Calculated properties

r²SCAN on r²SCAN+rVV10 geometries gives a surface O atom (bonded to H and Si, and to Mo of the adsorbate; donating an H bond to O; 0.3 Å below the adsorbate-free surface's top heavy atom) beside intact adsorbed MoOCl4 on OH-terminated α-cristobalite SiO2(101) bearing 4.9 single Si–OH groups per square nanometer (at a coverage of 0.61/nm²) an O Bader charge (ground state) of -1.50 e and a Bader charge of O with the core hole (hole charge included) of -1.07 e.